formula & system & functional & remark & result \\
\hline
slab model of the orthorhombic Pca21 HfO$_{2}$ (010) surface (free-standing, 6 cation layers) & polar axis c, with 4 H2O taken up on each face per 26 Å² cell & r2SCAN+rVV10 & not checked against measurements & expansion (+) or contraction (−) of the 1–2 cation layer spacing relative to bulk (numbering starts at the outermost layer, both faces averaged) -1.4 %; expansion (+) or contraction (−) of the 2–3 cation layer spacing relative to bulk (numbering starts at the outermost layer, both faces averaged) 0.0 %; expansion (+) or contraction (−) of the 3–4 cation layer spacing relative to bulk (numbering starts at the outermost layer, both faces averaged) -0.2 % \\
reaction Rh(CH3C(O)CHC(CH2)O)(acac)2* → Rh(acac)2* + CH3C(O)CHC(CH2)O* on Rh(211) & acac: acetylacetonate & harmonic transition-state theory on r2SCAN+rVV10//rev-vdW-DF2 & the same calculation in rev-vdW-DF2 missed its lab check on barriers; the slab's lower magnetic state isn't used & lg(k$_{fwd}$/s⁻¹) at 200 °C 3.7; lg(k$_{fwd}$/s⁻¹) at 300 °C 5.7; lg(k$_{fwd}$/s⁻¹) at 400 °C 7.1; log10(k$_{rev}$/s⁻¹) at 300 °C, per site at unit coverages -2.7 \\
bond cleavage in CO$_{2}$* yielding CO* + O* on ε-TaN(10$\bar{1}$1) terminated by N atoms & - & rev-vdW-DF2 & not checked against measurements & reaction energy with each species adsorbed separately -0.91 eV \\
an isolated pair of neutral Ne and Hf atoms & lowest electronic state found & scalar-relativistic r2SCAN & - & energy separation of the two lowest-lying electronic configurations found at an internuclear distance of 1.2 Å 0.73 eV; energy separation of the two lowest-lying electronic configurations found at an internuclear distance of 1.3 Å 0.74 eV; energy separation of the two lowest-lying electronic configurations found at an internuclear distance of 1.4 Å 0.69 eV; energy separation of the two lowest-lying electronic configurations found at an internuclear distance of 1.5 Å 0.39 eV; energy separation of the two lowest-lying electronic configurations found at an internuclear distance of 1.6 Å 0.13 eV; energy separation of the two lowest-lying electronic configurations found at an internuclear distance of 1.8 Å 0.06 eV \\
diamond (Fd-3m) with B on 1.56% of the C sites (2.8×10²¹ cm⁻³) & periodic array of neutral dopants, at the undoped r2SCAN lattice, no spin-orbit coupling & TASK on r2SCAN geometries & the same calculation in HSE06 missed its lab check & rigid-band m*$_{opt}$ of the dopant-free host at matched hole concentration 0.465 m0; unscreened ħω_p (undoped host, rigid bands, same hole concentration) 2.87 eV \\
bixbyite In$_{2}$O$_{3}$ & complex formed by Si on the In site and an O interstitial, charge +2, spin 1/2, on the In site with 6 O at a mean 2.19 Å, about C1 symmetry, nucleus: In with 6 O at 2.11 to 2.21 Å, 2.6 Å from the atom with the most spin & DD-PBE0 on HSE06 geometries & the isotropic part lacks core polarization & A$_{iso}$(¹¹⁵In) -18.3 MHz; ¹¹⁵In anisotropic HF coupling A$_{aniso}$ (A∥ = A$_{iso}$ + 2A_aniso) -0.58 MHz \\
amorphous phase of In-Ga-Zn-O with 1:1:4 cation stoichiometry & metal with a share of the trapped electrons at an O vacancy (charge 0) & HSE06 on r2SCAN geometries & such values missed their lab check; a learned potential made the glass & site-averaged magnitude of the ⁶⁷Zn NMR quadrupolar coupling C_Q (13 such Zn sites) 22.4 MHz; minimum magnitude of the ⁶⁷Zn quadrupolar coupling constant C_Q over 13 sites where that atom is Zn 5.3 MHz; ⁶⁷Zn C_Q magnitude (max of 13 Zn sites) 40.2 MHz; 1σ dispersion in the magnitude of C_Q (e²qQ/h) for ⁶⁷Zn over 13 zinc sites 10.9 MHz \\
pseudomorphic Re/Pd(110) & - & rev-vdW-DF2 & the same calculation in r2SCAN+rVV10 missed its lab check on wetting & ΔE$_{f}$ (ML 1) per atom vs. unstrained bulk metal, negative for wetting 1.48 eV; energy cost per atom of growing monolayer 2 from strain-free bulk metal -0.33 eV; energy cost per atom of growing monolayer 3 from strain-free bulk metal -0.11 eV; Δγ for the first monolayer, bulk-metal reference 2.19 J m-2; energy released per atom on forming the first monolayer from free gas-phase atoms (positive if exothermic) 6.60 eV; overlayer-to-subsurface energy difference per atom, E$_{sub}$ − E$_{surf}$, for the first ML capped by one substrate layer -1.08 eV \\